Ti4CrRu3 in No. 123 was studied in r²SCAN, where its electrons per atom (filled shells, Ti 3d) equals 2.8, its band centre from the Fermi level (filled shells, Ti 3d) equals -2.24 eV, its electrons per atom (filled shells, Cr 3d) equals 5.1, its band centre from the Fermi level (filled shells, Cr 3d) equals -1.60 eV, its electrons per atom (filled shells, Ru 4d) equals 7.4 and its band centre from the Fermi level (filled shells, Ru 4d) equals -2.83 eV.

CH6N2OS in No. 14 was studied in r2SCAN+rVV10, where its electrons per atom (filled shells, C 2p) equals 1.9, its band centre from the valence band top (filled shells, C 2p) equals -5.79 eV, its electrons per atom (filled shells, H 1s) equals 0.4, its band centre from the valence band top (filled shells, H 1s) equals -7.64 eV, its electrons per atom (filled shells, O 2p) equals 5.0 and its band centre from the valence band top (filled shells, O 2p) equals -4.35 eV.

Within r²SCAN, K4Pa3UO12 in No. 229 is found to have an electrons per atom (filled shells, K 3p) of 6.0, a band centre from the valence band top (filled shells, K 3p) of -13.82 eV, an electrons per atom (filled shells, Pa 6d) of 1.6, a band centre from the valence band top (filled shells, Pa 6d) of -4.56 eV, an electrons per atom (filled shells, Pa 5f) of 1.5 and a band centre from the valence band top (filled shells, Pa 5f) of -3.39 eV.

LaNiRhSbAs in P4/nmm was studied in r²SCAN, where its electrons per atom (filled shells, As 4s) equals 1.6, its band centre from the Fermi level (filled shells, As 4s) equals -11.51 eV, its electrons per atom (filled shells, As 4p) equals 3.6 and its band centre from the Fermi level (filled shells, As 4p) equals -3.97 eV.

La2SnAs4 in No. 115 was studied in r2SCAN+rVV10, where its electrons per atom (filled shells, As 4s) equals 1.6, its band centre from the Fermi level (filled shells, As 4s) equals -10.69 eV, its electrons per atom (filled shells, As 4p) equals 3.5 and its band centre from the Fermi level (filled shells, As 4p) equals -2.76 eV.

Within r²SCAN, Y4GaSn3 in No. 25 is found to have an electrons per atom (filled shells, Y 4d) of 2.1, a band centre from the Fermi level (filled shells, Y 4d) of -1.81 eV, an electrons per atom (filled shells, Ga 4s) of 1.2, a band centre from the Fermi level (filled shells, Ga 4s) of -6.15 eV, an electrons per atom (filled shells, Ga 4p) of 2.4 and a band centre from the Fermi level (filled shells, Ga 4p) of -2.01 eV.

Within r²SCAN, Nd2Hf2O5S2 in I4/mmm is found to have an electrons per atom (filled shells, S 3p) of 4.7 and a band centre from the valence band top (filled shells, S 3p) of -1.50 eV.

Y2ScCu in No. 62 was studied in r²SCAN, where its electrons per atom (filled shells, Y 4d) equals 2.2, its band centre from the Fermi level (filled shells, Y 4d) equals -1.26 eV, its electrons per atom (filled shells, Sc 3d) equals 1.7, its band centre from the Fermi level (filled shells, Sc 3d) equals -1.01 eV, its electrons per atom (filled shells, Cu 3d) equals 9.6 and its band centre from the Fermi level (filled shells, Cu 3d) equals -3.39 eV.